LaPt4Ge12 (Im-3); r²SCAN; near-Fermi-level density of states (DOS, window half-width ≈ 0.4 eV) 0.449 states/eV per atom
TaW4Si10 (I4/mmm), Ge substituting for Si (GeSi) (site 5 of 5), 5% Ge doping; HSE; near-Fermi-level density of states (DOS, window half-width ≈ 0.4 eV) 0.132 states/eV per atom
ZrNiInSe3 (Cmcm), neutral antisite Ni on the Zr sublattice (NiZr), 36 atoms per supercell; GGA-PBEsol; near-Fermi-level density of states (DOS, window half-width ≈ 0.4 eV) 0.590 states/eV per atom
Mg4Rh2PtAu (R-3m), neutral Rh monovacancy (VRh), 32 atoms per supercell; HSE; near-Fermi-level density of states (DOS, window half-width ≈ 0.4 eV) 0.235 states/eV per atom